Calculated properties

We ran MACE-MPA-0 (machine-learned potential) on Co7Sn (space group Fm-3m) and found that its polycrystalline shear modulus in the Voigt-Reuss-Hill approximation is 76.45 GPa, its E_Hill is 200.3 GPa, its c11 is 231.6 GPa, its c12 is 147.9 GPa, its c44 is 114.4 GPa and its VRH Poisson's ratio is 0.310.
We ran PET-OMat-S (machine-learned potential) on Fe1 In1 Y3 (space group Pm-3m) and found that its polycrystalline shear modulus in the Voigt-Reuss-Hill approximation is 16.32 GPa, its E_Hill is 44.12 GPa, its c11 is 83.63 GPa, its c12 is 32.70 GPa, its c44 is 12.02 GPa and its VRH Poisson's ratio is 0.352.
We ran PET-OMat-S (machine-learned potential) on N4 Nb1 Ta3 (space group Imm2) and found that its polycrystalline shear modulus in the Voigt-Reuss-Hill approximation is 218.7 GPa, its E_Hill is 539.5 GPa, its VRH Poisson's ratio is 0.233, its vL (polycrystal) is 6.938 km/s, its transverse wave speed cT in a polycrystalline solid is 4.093 km/s and its Debye temperature from elastic constants is 607.2 K.
When Ga1 In4 N5 (space group I-4m2) is calculated with r2SCAN, the polycrystalline shear modulus in the Voigt-Reuss-Hill approximation is 62.78 GPa, the E_Hill is 165.0 GPa, the c11 is 252.8 GPa, the c12 is 63.87 GPa, the c13 is 125.3 GPa and the c33 is 197.4 GPa.
We ran SevenNet-l3i5 (machine-learned potential) on Ba1 Pd2 Zn1 (space group Pmmn) and found that its polycrystalline shear modulus in the Voigt-Reuss-Hill approximation is 16.22 GPa, its E_Hill is 43.13 GPa, its VRH Poisson's ratio is 0.329, its vL (polycrystal) is 2.998 km/s, its transverse wave speed cT in a polycrystalline solid is 1.513 km/s and its Debye temperature from elastic constants is 174.3 K.
We ran PBEsol on CdF2 (cadmium difluoride) (space group Pnma) (with the lattice vectors of CaF2) and found that its polycrystalline shear modulus in the Voigt-Reuss-Hill approximation is 23.90 GPa, its E_Hill is 65.20 GPa, its VRH Poisson's ratio is 0.364, its vL (polycrystal) is 4.048 km/s, its transverse wave speed cT in a polycrystalline solid is 1.873 km/s and its Debye temperature from elastic constants is 272.7 K. In experiments on unstrained CdF2 (fluorite, Fm-3m), the shear modulus is 32.62 GPa (295 K, Hill average of single-crystal constants, ultrasonic pulse), the Poisson's ratio is 0.358 (295 K, Hill average of single-crystal constants, ultrasonic pulse), the longitudinal speed of sound is 4.829 km/s (295 K, Hill average of single-crystal constants, ultrasonic pulse), the transverse speed of sound is 2.26 km/s (295 K, Hill average of single-crystal constants, ultrasonic pulse) and the Debye temperature is 328.5 K (calorimetric).
We ran CHGNet 0.3.0 (machine-learned potential) on FeSeO4 (ferrous selenate) (space group Cmcm) (remark: not the ground state; doubtful: it relaxed to a cell whose proportions differ from the given one's by over 8%) and found that its polycrystalline shear modulus in the Voigt-Reuss-Hill approximation is 38.47 GPa, its E_Hill is 95.89 GPa, its VRH Poisson's ratio is 0.246, its vL (polycrystal) is 5.043 km/s, its transverse wave speed cT in a polycrystalline solid is 2.926 km/s and its Debye temperature from elastic constants is 419.4 K.
When Ga5 Ir1 Ti1 (space group P4/mmm) is calculated with PET-OMat-S (machine-learned potential), the polycrystalline shear modulus in the Voigt-Reuss-Hill approximation is 37.72 GPa, the E_Hill is 100.9 GPa, the c11 is 166.4 GPa, the c12 is 58.78 GPa, the c13 is 80.75 GPa and the c33 is 159.8 GPa.
We ran MACE-MPA-0 (machine-learned potential) on Ag1 Co1 (space group P4/nmm) and found that its polycrystalline shear modulus in the Voigt-Reuss-Hill approximation is 39.85 GPa, its E_Hill is 106.6 GPa, its c11 is 181.2 GPa, its c12 is 56.84 GPa, its c13 is 94.92 GPa and its c33 is 127.6 GPa.
When Eu1 In2 Ni2 (space group C2/m) is calculated with PET-OMat-S (machine-learned potential), the polycrystalline shear modulus in the Voigt-Reuss-Hill approximation is 24.32 GPa, the E_Hill is 64.53 GPa, the VRH Poisson's ratio is 0.327, the vL (polycrystal) is 3.449 km/s, the transverse wave speed cT in a polycrystalline solid is 1.749 km/s and the Debye temperature from elastic constants is 212.1 K.
We ran PBEsol on Mn3Si (trimanganese silicide) (space group Pm-3n) (remark: doubtful) and found that its polycrystalline shear modulus in the Voigt-Reuss-Hill approximation is 112.0 GPa, its E_Hill is 295.2 GPa, its c12 is 181.7 GPa, its VRH Poisson's ratio is 0.318, its vL (polycrystal) is 7.501 km/s and its transverse wave speed cT in a polycrystalline solid is 3.872 km/s.
When Ba4 Bi2 N2 Pb1 Sr1 (space group Cmmm) is calculated with SOGGA, the polycrystalline shear modulus in the Voigt-Reuss-Hill approximation is 23.30 GPa, the E_Hill is 59.33 GPa, the VRH Poisson's ratio is 0.273, the vL (polycrystal) is 3.254 km/s, the transverse wave speed cT in a polycrystalline solid is 1.817 km/s and the Debye temperature from elastic constants is 193.1 K.
When Co3 Fe1 Pd3 (space group R3m) is calculated with EAM (force field), the polycrystalline shear modulus in the Voigt-Reuss-Hill approximation is 58.98 GPa, the E_Hill is 159.5 GPa, the c11 is 281.3 GPa, the c12 is 140.1 GPa, the c13 is 119.7 GPa and the c33 is 295.2 GPa.
We ran MACE-MPA-0 (machine-learned potential) on Ge1 Ir3 La4 (space group Pmm2) and found that its polycrystalline shear modulus in the Voigt-Reuss-Hill approximation is 20.87 GPa, its E_Hill is 57.36 GPa, its VRH Poisson's ratio is 0.374, its vL (polycrystal) is 3.211 km/s, its transverse wave speed cT in a polycrystalline solid is 1.440 km/s and its Debye temperature from elastic constants is 165.7 K.
When wurtzite mercury(II) sulfide is calculated with r2SCAN, the polycrystalline shear modulus in the Voigt-Reuss-Hill approximation is 14.63 GPa, the E_Hill is 40.49 GPa, the c11 is 78.81 GPa, the c12 is 51.33 GPa, the c13 is 42.76 GPa and the c33 is 90.11 GPa.
When F6 W1 Y1 (space group Fm-3m) is calculated with PET-MAD-S 1.6 (machine-learned potential), the polycrystalline shear modulus in the Voigt-Reuss-Hill approximation is 28.14 GPa, the E_Hill is 76.64 GPa, the c11 is 252.9 GPa, the c12 is 12.03 GPa, the c44 is 3.63 GPa and the VRH Poisson's ratio is 0.362.
When B8 aluminium arsenide is calculated with GFN1-xTB (tight binding) (remark: doubtful: it relaxed to a cell whose proportions differ from the given one's by over 8%), the polycrystalline shear modulus in the Voigt-Reuss-Hill approximation is 22.54 GPa, the E_Hill is 62.16 GPa, the c11 is 103.5 GPa, the c12 is 82.91 GPa, the c13 is 57.87 GPa and the c33 is 169.8 GPa. Experimentally, AlAs (F-43m) has a shear modulus of 42.4 GPa and a Young's modulus of 116 GPa.
When Sc1 Se1 Te1 (space group P-1) is calculated with PBEsol, the polycrystalline shear modulus in the Voigt-Reuss-Hill approximation is 24.29 GPa, the E_Hill is 62.11 GPa, the VRH Poisson's ratio is 0.279, the vL (polycrystal) is 3.795 km/s, the transverse wave speed cT in a polycrystalline solid is 2.102 km/s and the Debye temperature from elastic constants is 237.4 K.
When Ti2W2C3 (space group R3m) is calculated with MACE-MPA-0 (machine-learned potential), the polycrystalline shear modulus in the Voigt-Reuss-Hill approximation is 84.22 GPa, the E_Hill is 227.5 GPa, the c11 is 453.9 GPa, the c12 is 182.8 GPa, the c13 is 154.6 GPa and the c33 is 403.3 GPa.
We ran MACE-MPA-0 (machine-learned potential) on C1 Co2 Cr2 (space group R-3m) and found that its polycrystalline shear modulus in the Voigt-Reuss-Hill approximation is 91.60 GPa, its E_Hill is 240.5 GPa, its c11 is 335.8 GPa, its c12 is 135.0 GPa, its c13 is 147.1 GPa and its c33 is 404.8 GPa.
When Ag1 Ti1 (space group I41/amd) is calculated with PET-OMat-S (machine-learned potential), the polycrystalline shear modulus in the Voigt-Reuss-Hill approximation is 42.36 GPa, the E_Hill is 111.8 GPa, the E − E(P4/mmm) is 40.67 meV per atom, the VRH Poisson's ratio is 0.319, the vL (polycrystal) is 4.624 km/s and the transverse wave speed cT in a polycrystalline solid is 2.383 km/s.
We ran PET-OMat-S (machine-learned potential) on Ni1 Sn2 U1 (space group P4/nmm) (remark: not the ground state) and found that its polycrystalline shear modulus in the Voigt-Reuss-Hill approximation is 37.02 GPa, its E_Hill is 96.15 GPa, its c11 is 128.9 GPa, its c12 is 72.95 GPa, its c13 is 52.11 GPa and its c33 is 110.6 GPa.
We ran PET-OMat-S (machine-learned potential) on Ta1 Ti1 W2 (space group P42/mmc) and found that its polycrystalline shear modulus in the Voigt-Reuss-Hill approximation is 36.60 GPa, its E_Hill is 103.6 GPa, its frequency of the highest optical mode at Γ in the computed cell is 248.3 cm^-1, its energy relative to the ordered Fm-3m structure is 5.333 meV per atom, its VRH Poisson's ratio is 0.415 and its vL (polycrystal) is 4.107 km/s.
When double perovskite Ba2ZnMoO6 is calculated with LDA, the polycrystalline shear modulus in the Voigt-Reuss-Hill approximation is 67.90 GPa, the E_Hill is 177.9 GPa, the c11 is 213.4 GPa, the c12 is 127.1 GPa and the c44 is 92.04 GPa.
When As2 Ce1 Ni1 (space group P4/nmm) is calculated with PET-OMat-S (machine-learned potential), the polycrystalline shear modulus in the Voigt-Reuss-Hill approximation is 51.97 GPa, the E_Hill is 131.8 GPa, the c11 is 165.5 GPa, the c12 is 47.85 GPa, the c13 is 77.90 GPa and the c33 is 117.8 GPa.
When Mo5 Ti1 (space group Cmmm) is calculated with SevenNet-l3i5 (machine-learned potential), the polycrystalline shear modulus in the Voigt-Reuss-Hill approximation is 36.97 GPa, the E_Hill is 105.2 GPa, the VRH Poisson's ratio is 0.422, the vL (polycrystal) is 5.464 km/s, the transverse wave speed cT in a polycrystalline solid is 2.003 km/s and the Debye temperature from elastic constants is 269.6 K.
When As1 In2 P1 (space group P-3m1) is calculated with PET-OMat-S (machine-learned potential), the polycrystalline shear modulus in the Voigt-Reuss-Hill approximation is 12.33 GPa, the E_Hill is 34.67 GPa, the c11 is 81.13 GPa, the c12 is 53.23 GPa, the c13 is 44.41 GPa and the c33 is 108.8 GPa.
When Ca1 Cd1 O2 (space group P4/mmm) is calculated with MACE-MPA-0 (machine-learned potential), the polycrystalline shear modulus in the Voigt-Reuss-Hill approximation is 56.13 GPa, the E_Hill is 142.8 GPa, the c11 is 184.9 GPa, the c12 is 66.62 GPa, the c13 is 65.95 GPa and the c33 is 175.8 GPa.
We ran PET-OMat-S (machine-learned potential) on C2 Hf1 Mo1 N2 Ti2 (space group P1) and found that its polycrystalline shear modulus in the Voigt-Reuss-Hill approximation is 159.6 GPa, its E_Hill is 396.8 GPa, its frequency of the highest optical mode at Γ in the computed cell is 700.2 cm^-1, its energy relative to the ordered Imm2 structure is -5.683 meV per atom, its VRH Poisson's ratio is 0.243 and its vL (polycrystal) is 7.532 km/s.
When C6H14N2O10 (space group P-1) is calculated with rVV10, the polycrystalline shear modulus in the Voigt-Reuss-Hill approximation is 8.26 GPa, the E_Hill is 21.98 GPa and the VRH Poisson's ratio is 0.330.
We ran MACE-MPA-0 (machine-learned potential) on As3 Ga3 In1 Sb1 (space group R3m) and found that its polycrystalline shear modulus in the Voigt-Reuss-Hill approximation is 20.77 GPa, its E_Hill is 54.43 GPa, its c11 is 76.98 GPa, its c12 is 29.94 GPa, its c13 is 30.07 GPa and its c33 is 98.89 GPa.
We ran EAM (force field) on Cu7 Fe1 (space group I4/mmm) and found that its polycrystalline shear modulus in the Voigt-Reuss-Hill approximation is 43.54 GPa, its E_Hill is 117.9 GPa, its c11 is 161.3 GPa, its c12 is 121.0 GPa, its c13 is 122.5 GPa and its c33 is 160.1 GPa.